amorphous MoO3 with 4.1 OH per nm² (a model of molybdenum's native oxide), carrying the product of Ru(cymene)(chd) → Ru(cymene)* + chd, reaction Ru(cymene)* + H2 → Ru(H2)* + cymene, 1.46 nm² cell, gas at 10 Pa
functional: transition-state theory on optB88-vdW//r²SCAN+rVV10
remark: not checked against measurements; a lower path may exist; a structure isn't fully relaxed; from a constrained structure, not a true saddle; includes a rearrangement of the surface; its electronic state is in doubt; one patch of a glass that a learned potential made; the precursor's own reaction is doubtful; with estimated vibrations
log10 of the net rate per site in s⁻¹ at 150 °C, ignoring competing reactions: -8.8
log10 of the net rate per site in s⁻¹ at 250 °C, ignoring competing reactions: -6.0
log10 of the net rate per site in s⁻¹ at 350 °C, ignoring competing reactions: -4.3
log10 of the net rate per site in s⁻¹ at 450 °C, ignoring competing reactions: -3.1

chlorinated m-HfO2(-111) (2.3 terminal Cl/nm², 6.9 bridging Cl/nm²), reaction Cl* + MoF6 → F* + MoF5Cl, simulation cell cross-section 1.31 nm²
functional: r²SCAN+rVV10
remark: includes the strain of a crowded layer; the saddle covers only part of the step
Bader charge of the reacting Hf atom at the transition state: 2.69 e
Bader charge of the reacting Cl atom at the transition state: -0.60 e
Bader charge of the reacting Mo atom at the transition state: 3.15 e
Bader charge of the reacting F atom at the transition state: -0.66 e

bare TiN(100), reaction MoO2Br2 → MoO2Br* + Br* at a full inhibitor layer of butanethiol (bound by BuSH → C4H9S* + ½ H2; 5.6 per nm²), 1.78 nm² cell, gas at 10 Pa
functional: transition-state theory on rev-vdW-DF2//r²SCAN+rVV10
remark: not checked against measurements; from a constrained structure, not a true saddle; other bonds change too; the inhibitors move aside, over an unknown barrier; the reference layer relaxed to a lower form; the top is only an upper limit; the top may be a constrained point on the way into the layer; with estimated vibrations
log10 of the forward rate constant from the adsorbed state (s⁻¹) at 400 °C: -0.4
log10(k_rev/s⁻¹) at 400 °C: -2.4
log10 of the reaction probability per impingement at T = 400 °C: -16.0

bare CoSi2(111), ending in a Si-Co-Si trilayer, reaction Ru(tmm)(CO)3 → Ru(tmm)(CO)2* + CO* (Ru(tmm)(CO)3 = tricarbonyl(trimethylenemethane)ruthenium) at a full inhibitor layer of (dimethylamino)trimethylsilane (bound by SiMe3(NMe2) → SiC5H14N* + H*; 2.7 per nm²), less one molecule per cell,, 1.10 nm² cell
functional: rev-vdW-DF2//r²SCAN+rVV10
remark: not checked against measurements
reaction energy to the adsorbed products, relative to the separated reactants: -1.45 eV

pristine Ru(0001), tricarbonyl(trimethylenemethane)ruthenium adsorbed on a full inhibitor layer of butyl(dimethylamino)dimethylsilane (bound by SiMe2(nBu)(NMe2) → SiC8H20N* + ½ H2; 1.9 per nm²), less one molecule per cell,, simulation cell cross-section 1.57 nm²
functional: r²SCAN+rVV10
shortest Ru–Ru distance between the molecule and the surface: 2.69 angstrom
nearest-neighbor distance from the molecule's C to surface Ru: 1.90 angstrom
Δz of the precursor's Ru from the undisturbed layer's top heavy atom, positive above it: -4.7 angstrom
sum of the Bader net atomic charges over the adsorbed molecule: -1.13 e

pristine W(110), reaction TaCl5 → TaCl4* + Cl* at a full inhibitor layer of aniline (bound by aniline → C6H6N* + ½ H2; 2.7 per nm²), 1.48 nm² supercell, gas pressure 10 Pa
functional: transition-state theory on optB88-vdW//r²SCAN+rVV10
remark: not checked against measurements; an unconfirmed saddle; the product can fall back, so it assumes a further step that takes 1 s; with estimated vibrations
log10 of the net rate per site in s⁻¹ at 250 °C, ignoring competing reactions: -3.2
log10 of the net rate per site in s⁻¹ at 400 °C, ignoring competing reactions: -5.6
log10 of the net rate per site in s⁻¹ at 550 °C, ignoring competing reactions: -7.1

rutile SnO2(110), hydroxylated (terminal OH: 4.7 nm⁻², bridging OH: 4.7 nm⁻²), reaction O-[C3H9Si]* + HfCl4 → O-HfCl3* + [C3H9Si]Cl at a full inhibitor layer of (dimethylamino)trimethylsilane (bound by SiMe3(NMe2) + H* → SiC3H9* + C2H7N; 2.3 per nm²), less one molecule per cell,, simulation cell cross-section 1.29 nm²
functional: rev-vdW-DF2//r²SCAN+rVV10
remark: not checked against measurements; sensitive to the slab's thickness
reaction energy to the adsorbed products, relative to the separated reactants: -0.52 eV
reaction energy including product desorption, relative to the separated reactants: -0.34 eV

bare cubic TaN(100), distorted, reaction RuCpEt(CO)2 → C9H9O2Ru* + H* (by C-H scission, on the surface's metal atoms; RuCpEt(CO)2 = dicarbonyl(cyclopentadienyl)(ethyl)ruthenium), 1.54 nm² cell
functional: RPBE//r²SCAN+rVV10
remark: not checked against measurements; a structure isn't fully relaxed; its electronic state is in doubt; the ideal slab's distortion is peculiar to this cell
reaction energy to the adsorbed products, relative to the separated reactants: -0.46 eV

Cu2O(100) with 5.6 bridging OH/nm² (model of native copper oxide), reaction O-H* + MoO2(acac)2 → O-MoO(OH)(acac)2* (MoO2(acac)2 = bis(acetylacetonato)dioxomolybdenum), simulation cell cross-section 1.43 nm²
functional: HSE06-D3(BJ)//r²SCAN+rVV10
remark: r2SCAN+rVV10 missed its lab check on barriers; a higher saddle may lie on the way; an unconfirmed saddle; crowded by its periodic images; its electronic state is in doubt
transition-state energy relative to the adsorbed state: 1.35 eV

SiOCH model surface of methylated a-SiO2 (2.8 Si-CH3/nm², 1.4 OH/nm²), reaction [C9H17N2]* + Ru(tmm)(CO)3 → [C9H17N2]Ru(tmm)(CO)2* + CO (Ru(tmm)(CO)3 = tricarbonyl(trimethylenemethane)ruthenium) at a full inhibitor layer of 1,3-diisopropylimidazol-2-ylidene (bound by IiPr + H* → C9H17N2*; 0.7 per nm²), simulation cell cross-section 1.45 nm²
functional: ωB97M-V//r²SCAN+rVV10
remark: not checked against measurements; a product has no bond to the surface, and might desorb; one patch of a glass that a learned potential made; the slab may have a lower form
reaction energy to the adsorbed products, relative to the separated reactants: 1.30 eV

pristine Cu(111), reaction [C9H16N2]* + Ru(tmm)(CO)3 → [C9H16N2]Ru(tmm)(CO)2* + CO (Ru(tmm)(CO)3 = tricarbonyl(trimethylenemethane)ruthenium) at a full inhibitor layer of 1,3-diisopropylimidazol-2-ylidene (bound by IiPr → IiPr*; 1.3 per nm²), simulation cell cross-section 1.48 nm²
functional: optB88-vdW//r²SCAN+rVV10
remark: not checked against measurements; from a constrained structure, not a true saddle
saddle-point energy relative to the isolated reactants: 3.18 eV
transition-state energy relative to the adsorbed state: 3.82 eV

NH2/H-terminated Si(100)-(2×1) (one of each per dimer, all NH2 on the same side of the dimer row), reaction N-H* + Hf(NEtMe)4 → N-Hf(NEtMe)3* + HNEtMe (Hf(NEtMe)4 = tetrakis(ethylmethylamido)hafnium), simulation cell cross-section 1.18 nm²
functional: HSE06-D3(BJ)//r²SCAN+rVV10
remark: not checked against measurements
reaction energy to the adsorbed products, relative to the separated reactants: -1.37 eV
reaction energy including product desorption, relative to the separated reactants: -0.77 eV
energy cost of desorbing the volatile by-product: 0.60 eV

pristine Mo(110), reaction Mo(CO)6 → Mo(CO)5* + CO* at a full inhibitor layer of octylphosphonic acid (bound by OctPO3H2 → PC8H18O3* + ½ H2; 5.9 per nm²), 1.54 nm² supercell, gas pressure 10 Pa
functional: transition-state theory on r²SCAN+rVV10
remark: not checked against measurements; from a constrained structure, not a true saddle; the final products' energy is unknown; the inhibitors move aside, over an unknown barrier; with estimated vibrations
log10 of the net rate per site in s⁻¹ at 150 °C, ignoring competing reactions: -161.6
log10 of the net rate per site in s⁻¹ at 250 °C, ignoring competing reactions: -131.4
log10 of the net rate per site in s⁻¹ at 350 °C, ignoring competing reactions: -110.9

Si(100)-(2×1), with one NH2 and one H on each dimer, and every NH2 on the same side of the row versus amorphous SiO2 with 4.1 OH per nm², initial uptake of bis(cyclopentadienyl)ruthenium with no inhibitor, precursor at 10 Pa
functional: transition-state theory on HSE06-D3(BJ)//r²SCAN+rVV10 (no better than guessing on published processes)
remark: r2SCAN+rVV10 missed its lab check on sticking probabilities; first steps on ideal surfaces, not a film's selectivity; one patch of a glass that a learned potential made; the slab has a lower form; this approach missed its lab check on selectivity; uptake on nitrided Si may be too high
decimal logarithm of the uptake rate on nitridated Si relative to that on SiO2 at 150 °C: -5.2
decimal logarithm of the uptake rate on nitridated Si relative to that on SiO2 at 250 °C: -4.9
decimal logarithm of the uptake rate on nitridated Si relative to that on SiO2 at 350 °C: -4.6

amorphous Al2O3 with 7.2 OH per nm², reaction O-H* + RuO4 → O-RuO3(OH)*, 1.11 nm² cell, gas at 10 Pa
functional: transition-state theory on optB88-vdW//r²SCAN+rVV10
remark: r2SCAN+rVV10 missed its lab check on sticking probabilities; includes a surface proton's move; one patch of a glass that a learned potential made; the product can fall back, so it assumes a further step that takes 1 s; the slab has a lower form
log10 of the net rate per site in s⁻¹ at 150 °C, ignoring competing reactions: -10.3
log10 of the net rate per site in s⁻¹ at 250 °C, ignoring competing reactions: -11.0
log10 of the net rate per site in s⁻¹ at 350 °C, ignoring competing reactions: -11.4
log10 of the net rate per site in s⁻¹ at 450 °C, ignoring competing reactions: -11.7

hydroxylated hexagonal La2O3(0001), with 10.0 OH per nm², reaction [C4H9S]* + HfCl4 → Cl* + [C4H9S]HfCl3 at a full inhibitor layer of butanethiol (bound by BuSH + OH* → C4H9S* + H2O; 5.8 per nm²), 1.20 nm² cell
functional: rev-vdW-DF2//r²SCAN+rVV10
remark: not checked against measurements; other bonds change too; the slab has a lower form; the surface has many forms, and lower ones may exist
reaction energy to the adsorbed products, relative to the separated reactants: 2.19 eV
reaction energy including product desorption, relative to the separated reactants: 0.02 eV